Calculated properties

formula & case & functional & remark & result \\
\hline
Ru(0001) surface with a full monolayer of hydrogen adsorbed at fcc sites & reaction MoCl5 → MoCl4* + Cl*, 1.01 nm² slab cell, gas phase at 10 Pa & transition-state theory on rev-vdW-DF2//r²SCAN+rVV10 & this method missed its lab check on sticking probabilities; another reaction may be faster & lg(k$_{rev}$/s⁻¹), T = 250 °C 7.4 \\
clean W(110) surface & reaction MoF6 → MoF5* + F* at a full inhibitor layer of pyridine (bound by pyridine → C5H4N* + ½ H2; 4.7 per nm²), 1.48 nm² slab cell, gas phase at 10 Pa & transition-state theory on r²SCAN+rVV10 & not checked against measurements; each molecule is taken to wait as the bound ion; from a constrained structure, not a true saddle; other bonds change too; the inhibitors move aside, over an unknown barrier; the top may be a constrained point on the way into the layer; with estimated vibrations & lg(k$_{rev}$/s⁻¹), T = 400 °C 7.4 \\
bare TiN(100) slab & reaction Mo(MeCp)(CO)2(NO) → O* + C8H7MoNO2* (Mo(MeCp)(CO)2(NO) = dicarbonyl(methylcyclopentadienyl)(nitrosyl)molybdenum) at a full inhibitor layer of acetylacetone (enol) (bound by Hacac → C5H7O2* + ½ H2; 3.4 per nm²), 1.78 nm² slab cell, gas phase at 10 Pa & transition-state theory on optB88-vdW//r²SCAN+rVV10 & not checked against measurements; a product has no bond to the surface, and might desorb; its electronic state is in doubt; with estimated vibrations & lg(k$_{rev}$/s⁻¹), T = 250 °C -10.0 \\
wurtzite CoO(0001) with 5.7 bridging OH per nm² (a model of cobalt's native oxide) & reaction O-H* + Hf(NMe2)4 → O-Hf(NMe2)3* + HNMe2 (Hf(NMe2)4 = tetrakis(dimethylamido)hafnium) at a full inhibitor layer of aniline (bound by aniline + OH* → C6H6N* + H2O; 3.6 per nm²), 1.40 nm² cell, gas at 10 Pa & transition-state theory on rev-vdW-DF2//r²SCAN+rVV10 & not checked against measurements; a product has no bond to the surface, and might desorb; a surface atom is drawn up, over an unknown barrier; this method nearly closes the oxide's gap; with estimated vibrations & lg(k$_{rev}$/s⁻¹), T = 250 °C 2.8 \\
amorphous SiO$_2$ film surface with an areal OH density of 4.1/nm² & reaction O-H* + HfCp(NMe2)3 → O-Hf(C5H5)(NMe2)2* + HNMe2 (HfCp(NMe2)3 = (cyclopentadienyl)tris(dimethylamido)hafnium), 1.45 nm² slab cell, gas phase at 10 Pa & transition-state theory on rev-vdW-DF2//r²SCAN+rVV10 & this method missed its lab check on sticking probabilities; one patch of a glass that a learned potential made; the slab has a lower form & lg(k$_{rev}$/s⁻¹), T = 250 °C 9.4; log10 of the reactive sticking coefficient at 250 °C 0.0 \\
bare Cu(111) & reaction HfCp(NMe2)3 → C11H22HfN3* + H* (by C-H scission; HfCp(NMe2)3 = (cyclopentadienyl)tris(dimethylamido)hafnium) at a full inhibitor layer of CF3COOH (bound by CF3COOH → C2O2F3* + ½ H2; 6.1 per nm²), less one molecule per cell,, 1.48 nm² cell, gas at 10 Pa & transition-state theory on r²SCAN+rVV10 & not checked against measurements; a product has no bond to the surface, and might desorb; an unconfirmed saddle; the inhibitors move aside, over an unknown barrier; with estimated vibrations & lg(k$_{rev}$/s⁻¹), T = 250 °C -1.5 \\
amorphous Si$_3$N$_4$, surface groups: 4.3 NH$_2$/nm² + 4.3 NH/nm² & reaction N-H* + TaCl5 → N-TaCl4* + HCl, 1.16 nm² slab cell, gas phase at 10 Pa & transition-state theory on optB88-vdW//r²SCAN+rVV10 & r2SCAN+rVV10 missed its lab check on sticking probabilities; its edge-sharing tetrahedra may be unusually reactive; one patch of a glass that a learned potential made; the adsorbed by-product has given its proton to another atom; the slab has a lower form & lg(k$_{rev}$/s⁻¹), T = 250 °C 8.0 \\
amorphous TiO$_2$ film surface with an areal OH density of 4.1/nm² & reaction O-H* + Ru(PhEt)(Et-chd) → O-Ru(PhEt)(Et-chd·H)* (Ru(PhEt)(Et-chd) = (1-ethyl-1,4-cyclohexadiene)(ethylbenzene)ruthenium), 1.46 nm² slab cell, gas phase at 10 Pa & transition-state theory on rev-vdW-DF2//r²SCAN+rVV10 & this method missed its lab check on sticking probabilities; a higher saddle may lie on the way; a lower path may exist; one patch of a glass that a learned potential made; the saddle covers only part of the step & lg(k$_{rev}$/s⁻¹), T = 250 °C 5.1 \\
amorphous HfO$_2$ film surface with an areal OH density of 6.7/nm² & reaction [C2H5O]* + HfI4 → I* + [C2H5O]HfI3 at a full inhibitor layer of ethanol (bound by EtOH + OH* → C2H5O* + H2O; 5.9 per nm²), less one molecule per cell,, 1.19 nm² slab cell, gas phase at 10 Pa & transition-state theory on ωB97M-V//r²SCAN+rVV10 & not checked against measurements; a lower path may exist; from a constrained structure, not a true saddle; in the adsorbed product the ligand only bridges to the surface; one patch of a glass that a learned potential made; the top may be a constrained point on the way into the layer; with estimated vibrations & lg(k$_{rev}$/s⁻¹), T = 250 °C -1.4 \\
hydroxylated monoclinic ZrO2(-111), with 4.5 bridging OH per nm² & reaction O-H* + SiMe2(NMe2)2 → O-SiMe2(NMe2)* + HNMe2 (SiMe2(NMe2)2 = bis(dimethylamino)dimethylsilane), 1.33 nm² cell, gas at 10 Pa & transition-state theory on ωB97M-V//r²SCAN+rVV10 & r2SCAN+rVV10 missed its lab check on sticking probabilities & lg(k$_{rev}$/s⁻¹), T = 250 °C -3.4; log10 of the reactive sticking coefficient at 250 °C -3.2 \\
bare C54-phase TiSi$_2$(001) & reaction HfCl4 → HfCl3* + Cl* at a full inhibitor layer of ethanol (bound by EtOH → C2H5O* + H*; 5.1 per nm²), less one molecule per cell,, 1.57 nm² slab cell, gas phase at 10 Pa & transition-state theory on r²SCAN+rVV10 & not checked against measurements; from a constrained structure, not a true saddle; the inhibitors move aside, over an unknown barrier; the slab has a lower form; with estimated vibrations & lg(k$_{rev}$/s⁻¹), T = 250 °C 11.3; log₁₀ of the forward reaction rate per surface site (s⁻¹) at 250 °C, back reaction ignored 4.1 \\
amorphous Al2O3 with 7.2 F per nm² & reaction F* + MoOCl4 → Cl* + MoOFCl3, 1.11 nm² cell, gas at 10 Pa & transition-state theory on r²SCAN+rVV10 & this method missed its lab check on sticking probabilities; a lower path may exist; one patch of a glass that a learned potential made; the slab has a lower form & lg(k$_{rev}$/s⁻¹), T = 250 °C 11.2; log10 of the reactive sticking coefficient at 250 °C -3.7 \\
clean Mo(110) surface & reaction Mo(CO)6 → Mo(CO)5* + CO*, 1.12 nm² slab cell, gas phase at 10 Pa & transition-state theory on r²SCAN+rVV10 & this method missed its lab check on sticking probabilities; a higher saddle may lie on the way & lg(k$_{rev}$/s⁻¹), T = 250 °C 6.0; log10 of the reactive sticking coefficient at 250 °C 0.0 \\
clean Co(0001) surface & reaction C2H3O2* → C2H3O* + O* at a full inhibitor layer of acetic acid (bound by AcOH → C2H3O2* + ½ H2; 6.8 per nm²), 1.47 nm² surface unit cell & transition-state theory on r²SCAN+rVV10 & this method missed its lab check on layers' densities and losses; other bonds change too; the products may lie far above their lowest places & lg(k$_{rev}$/s⁻¹), T = 250 °C 12.1 \\
CoSi$_2$(111) (bare, Si-Co-Si termination) & reaction MoO2Cl2 → MoO2Cl* + Cl*, 1.10 nm² slab cell, gas phase at 10 Pa & transition-state theory on rev-vdW-DF2//r²SCAN+rVV10 & this method missed its lab check on sticking probabilities; a higher saddle may lie on the way; other bonds change too & lg(k$_{rev}$/s⁻¹), T = 250 °C 12.2 \\
disordered RuO2 layer on Ru(0001), with 3.8 OH per nm² (a model of ruthenium's native oxide) & reaction O-H* + Ru(tmm)(CO)3 → O-Ru(CO)3(tmm·H)* (Ru(tmm)(CO)3 = tricarbonyl(trimethylenemethane)ruthenium) at a full inhibitor layer of bis(dimethylamino)dimethylsilane (bound by SiMe2(NMe2)2 + H* → SiC4H12N* + C2H7N; 1.9 per nm²), less one molecule per cell,, 1.57 nm² cell, gas at 10 Pa & transition-state theory on optB88-vdW//r²SCAN+rVV10 & not checked against measurements; from a constrained structure, not a true saddle; its electronic state is in doubt; one patch of a glass that a learned potential made; other bonds change too; the true top may be higher; with estimated vibrations & lg(k$_{rev}$/s⁻¹), T = 250 °C 3.9 \\